interfacial nitrogen interstitial in coincidence-matched CoSi2(111)/Ru(0001) with the CoSi2 slab terminated by Si, 0.86 nm² of interface per solute atom, supercell with 7:13 surface cells, rotation angle 5.2°, in-plane strains in Ru of 2% and 2%
functional: RPBE
remark: not checked against measurements; an idealized interface, with no sites tried inside the Ru; it has slipped into the other material's first layer
segregation energy from its most stable form, which pushes one Co off its site into an interstice, in bulk CoSi2 (negative if bound) (most stable site): -0.64 eV